Computed values

monoclinic hafnium(IV) oxide [P2₁/c, monoclinic], Tc on the Hf site, charge -2, spin 1/2, about C1 symmetry, nucleus: O with 2 Hf at 2.00 to 2.03 Å and 1 Tc at 2.07 Å, 2.07 Å from the atom with the most spin | HSE06 | Fermi contact hyperfine coupling a_iso of ¹⁷O 1.67 MHz | anisotropic ¹⁷O hyperfine coupling constant b (A∥ = a + 2b) -4.19 MHz | ¹⁷O CQ -1.77 MHz | η 0.88 | Voronoi spin population of the atom 0.029 electrons | atomic p spin population ρp (PAW sphere) 0.009 electrons
clean Si(001)-2×1, band of the rock of GeH3 bonded to Si (mixed with the motion of the slab's own bonds; 2 modes per cell) at the reacting site after the step GeH4(g) → GeH3* + H* (at the two atoms of one dimer (bare Si and bare Sn)), 2.4 nm² cell | r2SCAN+rVV10 (remark: the product may have lower forms) | intensity-weighted average harmonic wavenumber 472 1/cm | harmonic freq. (deuterated, H → D) 387 1/cm
layered hexagonal (held flat) ZnO with Al on 8.33% of the cation sites and compensating vacancies on 4.17% of the cation sites, stress-free, one quasi-random Zn42Al4O48 cell | HSE06 on r2SCAN+rVV10 geometries (remark: this method missed its lab check) | computed VBM–CBM gap (counting any defect levels) 2.78 eV
substitutional Ru on a Ti site at the C54 TiSi2(001)/bilayer graphene coincidence interface, substituting for Ti 1.7 Å from the interface plane, one solute atom per 0.59 nm², matched at 1:4 surface cells, rotated by 0.1°, graphene strained by -2.8% and -3.4%, with a the shortest axis and c the longest | r2SCAN+rVV10 (remark: not checked against measurements; an idealized interface, with no sites tried inside the graphene; the solute relaxes over 1 Å off that site) | ΔE_seg from a substitutional site in bulk TiSi2 (negative = attractive) 0.22 eV